* Cl6 Fr1 Ru1 (space group R-3m): r2SCAN+rVV10 energy above hull 8 meV/atom, density 3.74 g/cm³, formation energy with spin-orbit coupling -1.159 eV/atom